DFT (LDA) predicts that TaN in #186 (remark: doubtful) has an average band velocity magnitude at EF of 2.857 10⁵ m/s.
Stillinger-Weber (force field) gives Cd7HgS7Se in #160 a volume per atom of 25.2 Å3/atom.
r²SCAN+D3(BJ)-ATM gives C18H12N4 in #2 (at 1 GPa) (remark: doubtful) a direction-averaged hole mass mh (harmonic mean) of 0.643 mₑ.
PBE0 predicts that Li2PbSnS2Se2 in P-42m (P2 order with 67% unlike pairs) (remark: doubtful: it includes the strain energy of another functional's geometry) has an energy relative to the C2 ordering of 10.44 meV/atom.